First-principles data

compound & system & method & remark & thermodynamic threshold (T = 0 K) [eV] \\
\hline
C⁻ formation from gaseous C$_{2}$H by electron-induced ion-pair dissociation, leaving CH⁺ & parent molecule: ethynyl radical & r2SCAN-D4//ωB97X-D3(BJ) & not checked against measurements & 17.25 \\
gas-phase dissociative electron attachment e⁻ + MoCp(CO)3 → Mo(CO)3 + Cp⁻ & - & r2SCAN-D4//ωB97X-D3(BJ) & not checked against measurements & 2.00 \\
the gas-phase dissociative electron attachment e⁻ + GaBr2 → GaBr⁻ + Br & - & r2SCAN-D4//ωB97X-D3(BJ) & not checked against measurements & 1.36 \\
the gas-phase ion-pair formation e⁻ + GaBr3(PMe3) → GaBr2(PMe3)⁺ + Br⁻ + e⁻ & - & r2SCAN-D4//ωB97X-D3(BJ) & not checked against measurements & 6.47 \\
gas-phase DEA reaction SiH$_{2}$(AsH$_{3}$) + e⁻ → SiH(AsH$_{3}$)⁻ + H & - & ωB97M-V//ωB97X-D3(BJ) & not checked against measurements; a ground state's spin is unsure & 2.60 \\
gas-phase ion-pair formation e⁻ + nBuNH2 → NH2CH2CH2⁺ (rearranged) + C2H5⁻ + e⁻ & parent molecule: butylamine & r2SCAN-D4//ωB97X-D3(BJ) & not checked against measurements & 9.11 \\
gas-phase dissociative electron attachment e⁻ + C5Me5 → C10H14 (SMILES C=C1C(C)=C(C)C(C)=C1C) + H⁻ & parent molecule: pentamethylcyclopentadienyl radical & r2SCAN-D4//ωB97X-D3(BJ) & not checked against measurements & 1.64 \\
the gas-phase dissociative ionization e⁻ + CH3CF=CH2 → CH2CFCH2⁺ + H + 2 e⁻ & parent molecule: 2-fluoropropene & PBE0-D3(BJ)//ωB97X-D3(BJ) & - & 12.22 \\
the gas-phase dissociative ionization e⁻ + nBu → nPr + CH2⁺ + 2 e⁻ & parent molecule: butyl radical & CCSD(T)//ωB97X-D3(BJ) & not checked against measurements & 14.50 \\
gas-phase dissociative ionization e⁻ + SH(NMe2) → SH⁺ + NMe2 + 2 e⁻ & - & r2SCAN-D4//ωB97X-D3(BJ) & not checked against measurements & 12.64 \\
Br⁻ formation from gaseous SiBrI by electron-induced ion-pair dissociation, leaving SiI⁺ & - & CCSD(T)//ωB97X-D3(BJ) & not checked against measurements & 7.45 \\
gas-phase dissociative ionization e⁻ + SiMeBr3 → SiBr3⁺ + CH3 + 2 e⁻ & - & r2SCAN-D4//ωB97X-D3(BJ) & not checked against measurements & 11.20 \\
the gas-phase dissociative ionization e⁻ + Hf(MeCp)Me(OMe) → Hf(MeCp)(OMe) + CH3⁺ + 2 e⁻ & - & r2SCAN-D4//ωB97X-D3(BJ) & not checked against measurements & 13.23 \\
the gas-phase dissociative electron attachment e⁻ + Nb(OH) → Nb + OH⁻ & - & CCSD(T)//ωB97X-D3(BJ) & not checked against measurements & 3.01 \\
gas-phase dissociative electron attachment e⁻ + MeNHNH2 → NHMe⁻ + NH2 & parent molecule: methylhydrazine & r2SCAN-D4//ωB97X-D3(BJ) & not checked against measurements & 2.11 \\
gas-phase dissociative electron attachment e⁻ + AsPhCl2 → AsPhCl + Cl⁻ & - & r2SCAN-D4//ωB97X-D3(BJ) & not checked against measurements & -0.42 \\
the gas-phase dissociative electron attachment e⁻ + PPhCl2 → PPhCl⁻ + Cl & - & r2SCAN-D4//ωB97X-D3(BJ) & not checked against measurements & 1.58 \\
gas-phase dissociative ionization e⁻ + 1,4-C6H4F2 → C6H4F⁺ (SMILES Fc1cc[c]cc1) + F + 2 e⁻ & parent molecule: 1,4-difluorobenzene & r2SCAN-D4//ωB97X-D3(BJ) & - & 13.90 \\
gas-phase dissociative electron attachment e⁻ + V(iPr)Cl3 → V(iPr)Cl2⁻ (rearranged) + Cl & - & r2SCAN-D4//ωB97X-D3(BJ) & not checked against measurements & 1.98 \\
gas-phase ion-pair formation e⁻ + Hf(OMe)4 → Hf(OMe)3⁺ + OCH3⁻ + e⁻ & - & B2GP-PLYP-D3(BJ)//ωB97X-D3(BJ) & not checked against measurements & 9.56 \\
gas-phase dissociative ionization e⁻ + Ti(NMe2)(OH) → Ti(NMe2) + OH⁺ + 2 e⁻ & - & ωB97M-V//ωB97X-D3(BJ) & not checked against measurements; a ground state's spin is unsure & 18.20 \\
F-atom loss on electron ionization of gaseous BH$_{2}$F (products: BH$_{2}$⁺ + F + 2 e⁻) & - & CCSD(T)//ωB97X-D3(BJ) & not checked against measurements & 15.48 \\
H-atom loss on electron ionization of gaseous SnH$_{2}$Cl$_{2}$ (products: SnHCl$_{2}$⁺ + H + 2 e⁻) & - & CCSD(T)//ωB97X-D3(BJ) & not checked against measurements & 11.28 \\
gas-phase dissociative electron attachment e⁻ + Al(SiMe3)Cl → AlCl + SiMe3⁻ & - & r2SCAN-D4//ωB97X-D3(BJ) & not checked against measurements & 0.55 \\